[vdW-DF-cx] Al4OsNiB4 (P4/m) (remark: doubtful: it includes the strain energy of another functional's geometry): mixing enthalpy with respect to P4/mbm NiAl2B2 and P4/mbm OsAl2B2 = -3.784 meV atom⁻¹